Computed values

Within r²SCAN, orthorhombic SrLa2BeO5 (space group Pna21, #33) is found to have an absolute value of the nuclear quadrupole coupling constant of beryllium of 0.205 MHz and a highest NQR transition frequency for Be of 0.113 MHz.

Within r²SCAN, tetragonal Sc2AuGe2 (space group P4/mbm, #127) is found to have an absolute value of the nuclear quadrupole coupling constant of germanium of 58.4 MHz and a highest NQR transition frequency for Ge of 9.73 MHz.

HfTaMnRu (space group P4mm) was studied in r²SCAN, where its absolute value of the nuclear quadrupole coupling constant of manganese equals 7.98 MHz, its highest NQR transition frequency for Mn equals 2.39 MHz, its Vzz at the Ru nucleus equals -0.58 ×10²¹ V/m², its asymmetry parameter η of the Ru EFG tensor equals 0.00, its absolute value of the nuclear quadrupole coupling constant of ruthenium equals 6.50 MHz and its highest NQR transition frequency for Ru equals 1.95 MHz.

Within r²SCAN, tetragonal Sr2Au4Zn3In (space group P-4m2, #115) is found to have an absolute value of the nuclear quadrupole coupling constant of indium of 68.5 MHz and a highest NQR transition frequency for In of 11.4 MHz.

Within r2SCAN+rVV10, tetragonal KGaPo2 (space group I4/mcm, #140) is found to have an absolute value of the nuclear quadrupole coupling constant of gallium of 3.15 MHz, a highest NQR transition frequency for Ga of 1.57 MHz, a Vzz at the Po nucleus of -88.2 ×10²¹ V/m² and an asymmetry parameter η of the Po EFG tensor of 0.41.

Ti4CrGa3 (space group I4/mmm) was studied in r²SCAN, where its absolute value of the nuclear quadrupole coupling constant of chromium equals 3.04 MHz and its highest NQR transition frequency for Cr equals 1.52 MHz.

rhombohedral KIn3Cr2O8(OH)6 (space group R-3m, #166) was studied in r²SCAN, where its absolute value of the nuclear quadrupole coupling constant of indium equals 170 MHz, its highest NQR transition frequency for In equals 28.3 MHz, its Vzz at the Cr nucleus equals -0.93 ×10²¹ V/m², its asymmetry parameter η of the Cr EFG tensor equals 0.00, its absolute value of the nuclear quadrupole coupling constant of chromium equals 3.37 MHz and its highest NQR transition frequency for Cr equals 1.69 MHz.

Within r2SCAN+rVV10, monoclinic UH2I2Cl2 (space group C2/m, #12) is found to have an absolute value of the nuclear quadrupole coupling constant of iodine of 357 MHz, a highest NQR transition frequency for I of 107 MHz, a Vzz at the Cl nucleus of 2.21 ×10²¹ V/m², an asymmetry parameter η of the Cl EFG tensor of 0.02, an absolute value of the nuclear quadrupole coupling constant of chlorine of 4.37 MHz and a highest NQR transition frequency for Cl of 2.18 MHz.

Within r²SCAN, monoclinic HfCu3Zn (space group P21/m, #11) is found to have an absolute value of the nuclear quadrupole coupling constant of zinc of 4.12 MHz and a highest NQR transition frequency for Zn of 1.13 MHz.

Within r²SCAN, trigonal KLiTiF6 (space group P312, #149) is found to have an absolute value of the nuclear quadrupole coupling constant of lithium of 0.026 MHz, a highest NQR transition frequency for Li of 0.013 MHz, a Vzz at the Ti nucleus of 0.182 ×10²¹ V/m², an asymmetry parameter η of the Ti EFG tensor of 0.00, an absolute value of the nuclear quadrupole coupling constant of titanium of 1.08 MHz and a highest NQR transition frequency for Ti of 0.232 MHz.

Nd3NiGaSe7 (space group P63) was studied in r²SCAN, where its absolute value of the nuclear quadrupole coupling constant of gallium equals 3.97 MHz and its highest NQR transition frequency for Ga equals 1.98 MHz.

hexagonal MgIrB (space group P-6m2, #187) was studied in r²SCAN, where its absolute value of the nuclear quadrupole coupling constant of boron equals 1.98 MHz and its highest NQR transition frequency for B equals 0.992 MHz.

Within r²SCAN, tetragonal Ti2MnFePt2Ga2 (space group P-4m2, #115) is found to have an absolute value of the nuclear quadrupole coupling constant of manganese of 1.66 MHz, a highest NQR transition frequency for Mn of 0.499 MHz, a Vzz at the Fe nucleus of -0.06 ×10²¹ V/m², an asymmetry parameter η of the Fe EFG tensor of 0.00, a Vzz at the Ga nucleus of 1.23 ×10²¹ V/m² and an asymmetry parameter η of the Ga EFG tensor of 0.20.

monoclinic Rb2VSe2S (space group C2/m, #12) was studied in r2SCAN+rVV10, where its absolute value of the nuclear quadrupole coupling constant of sulfur equals 3.19 MHz and its highest NQR transition frequency for S equals 1.63 MHz.

tetragonal TaNi6Zn (space group P4/mmm, #123) was studied in r²SCAN, where its absolute value of the nuclear quadrupole coupling constant of zinc equals 1.73 MHz and its highest NQR transition frequency for Zn equals 0.518 MHz.

tetragonal Li2Mg2IrAuIn2 (space group P-4m2, #115) was studied in r²SCAN, where its absolute value of the nuclear quadrupole coupling constant of indium equals 151 MHz and its highest NQR transition frequency for In equals 24.2 MHz.

tetragonal Ba2Au4In2Ga (space group I4/mmm, #139) was studied in r²SCAN, where its absolute value of the nuclear quadrupole coupling constant of indium equals 33.7 MHz, its highest NQR transition frequency for In equals 5.62 MHz, its Vzz at the Ga nucleus equals 9.58 ×10²¹ V/m², its asymmetry parameter η of the Ga EFG tensor equals 0.00, its absolute value of the nuclear quadrupole coupling constant of gallium equals 39.6 MHz and its highest NQR transition frequency for Ga equals 19.8 MHz.

tetragonal Cs2ZnPdCl6 (space group I4/mmm, #139) was studied in r2SCAN+rVV10, where its absolute value of the nuclear quadrupole coupling constant of zinc equals 39.7 MHz and its highest NQR transition frequency for Zn equals 11.9 MHz.

orthorhombic LaPd2Al5 (space group Immm, #71) was studied in r²SCAN, where its absolute value of the nuclear quadrupole coupling constant of palladium equals 30.0 MHz and its highest NQR transition frequency for Pd equals 8.92 MHz.

Within r2SCAN+U+rVV10, tetragonal Cs4VCl6 (space group P4/mnc, #128) is found to have an absolute value of the nuclear quadrupole coupling constant of vanadium of 2.64 MHz and a highest NQR transition frequency for V of 0.566 MHz.

Within r2SCAN+U, monoclinic Rb2PuBr2Cl4 (space group C2/m, #12) is found to have an absolute value of the nuclear quadrupole coupling constant of bromine of 73.5 MHz, a highest NQR transition frequency for Br of 36.7 MHz, a Vzz at the Cl nucleus of 4.02 ×10²¹ V/m², an asymmetry parameter η of the Cl EFG tensor of 0.07, an absolute value of the nuclear quadrupole coupling constant of chlorine of 7.94 MHz and a highest NQR transition frequency for Cl of 3.97 MHz.

tetragonal NaAg2BiO4 (space group P4/nmm, #129) was studied in r²SCAN, where its absolute value of the nuclear quadrupole coupling constant of oxygen equals 5.92 MHz and its highest NQR transition frequency for O equals 1.60 MHz.

HfTa2Mo (space group Immm) was studied in r²SCAN, where its absolute value of the nuclear quadrupole coupling constant of tantalum equals 316 MHz, its highest NQR transition frequency for Ta equals 63.5 MHz, its Vzz at the Mo nucleus equals -4.08 ×10²¹ V/m², its asymmetry parameter η of the Mo EFG tensor equals 0.84, its absolute value of the nuclear quadrupole coupling constant of molybdenum equals 2.17 MHz and its highest NQR transition frequency for Mo equals 0.590 MHz.

MgVO3 (space group Cmcm) was studied in r2SCAN+U, where its absolute value of the nuclear quadrupole coupling constant of vanadium equals 9.83 MHz and its highest NQR transition frequency for V equals 2.11 MHz.

Within r²SCAN, LiSr2ReO6 (space group I4/m) is found to have an absolute value of the nuclear quadrupole coupling constant of strontium of 30.5 MHz, a highest NQR transition frequency for Sr of 5.09 MHz, a Vzz at the Re nucleus of 3.46 ×10²¹ V/m², an asymmetry parameter η of the Re EFG tensor of 0.00, an absolute value of the nuclear quadrupole coupling constant of rhenium of 162 MHz and a highest NQR transition frequency for Re of 48.7 MHz.

trigonal BaRhSbO6 (space group P312, #149) was studied in r²SCAN, where its absolute value of the nuclear quadrupole coupling constant of oxygen equals 4.79 MHz and its highest NQR transition frequency for O equals 1.30 MHz.

Within r2SCAN+rVV10, Y4GeSb2As (space group P2/m) is found to have an absolute value of the nuclear quadrupole coupling constant of arsenic of 4.45 MHz and a highest NQR transition frequency for As of 2.41 MHz.

Within r2SCAN+rVV10, RbLiTiTe3 (space group P21/m) is found to have an absolute value of the nuclear quadrupole coupling constant of lithium of 0.024 MHz, a highest NQR transition frequency for Li of 0.012 MHz, a Vzz at the Ti nucleus of -1.81 ×10²¹ V/m², an asymmetry parameter η of the Ti EFG tensor of 0.21, an absolute value of the nuclear quadrupole coupling constant of titanium of 10.8 MHz and a highest NQR transition frequency for Ti of 2.31 MHz.

tetragonal TaCuSn2 (space group P4/nmm, #129) was studied in r²SCAN, where its absolute value of the nuclear quadrupole coupling constant of copper equals 2.97 MHz and its highest NQR transition frequency for Cu equals 1.49 MHz.

C10H8CaCuO11 (space group C2/c) was studied in r2SCAN+rVV10, where its absolute value of the nuclear quadrupole coupling constant of copper equals 82.2 MHz and its highest NQR transition frequency for Cu equals 42.0 MHz.

monoclinic LaAlTe3 (space group C2/m, #12) was studied in r2SCAN+rVV10, where its absolute value of the nuclear quadrupole coupling constant of aluminum equals 5.01 MHz and its highest NQR transition frequency for Al equals 1.34 MHz.

orthorhombic Nb2IrB2 (space group Immm, #71) was studied in r²SCAN, where its absolute value of the nuclear quadrupole coupling constant of boron equals 0.306 MHz and its highest NQR transition frequency for B equals 0.161 MHz.